Calculated properties

## monoclinic Sc2In3GaN6 (scandium indium gallium nitride) [C2/m, #12], neutral Ga_Sc center, 36-atom cell, from the pure elements
MACE-MPA-0 (machine-learned potential) results
energy of formation: 3.7 eV

## monoclinic In2NP [Cm, #8], neutral O_i center, 36-atom cell, from the pure elements
PBEsol results
energy of formation: -1.5 eV